Computed values

According to r2SCAN+SOC, neutral antisite Y on the Mg sublattice (Y_Mg) in MgY4AuZn2 in R-3m (32-atom cell, μ_i = μ_i(pure element)) (remark: doubtful: it includes the strain energy of another functional's geometry) has an energy of formation of 1.2 eV.
According to PET-OMAD-S (machine-learned potential), a neutral Ru-on-Al antisite (14-fold site) in RuRh2Al3 in P4/mmm (24-atom cell, from the pure elements) has an energy of formation of 2.9 eV.
At the HSE06 level, the (100) surface plane of Pd7BiTe2 in I4/mmm (6.5 Å thick film) (remark: doubtful: it includes the strain energy of another functional's geometry) shows a specific surface energy of 0.7 J/m^2.
According to r2SCAN+SOC, Cd substituting for Zn in Sr2ZnS3 in Pnma (1 in 8) (remark: doubtful: it includes the strain energy of another functional's geometry) has an energy of substitution of 0.5 eV.